DFT results

Crystal & Space group & Functional & Remark & Maximum local moment m$_{max}$ [μB] & Magnetic polarization J [T] & abs((N_↑ − N_↓)/(N_↑ + N_↓)) at E$_F$ [%] \\
\hline
Zr4AlN2 & P63/mmc & DFT (PBEsol) & the magnetic order is undecided & 0.07 & 0.05 & 18 \\